Computed values

Crystal  Space group  Theory  Remark  Energy relative to the P-6m2 order [meV/atom]
Na2TaVS4 (sodium tantalum vanadium sulfide)  P-62m, #189  HSE06  -  -6.728
intermetallic AgAuIn4  Amm2, #38  r2SCAN  doubtful: the cells may differ in a second way, such as a distortion that only some of them made, so their differences needn't come from the stated change  -7.161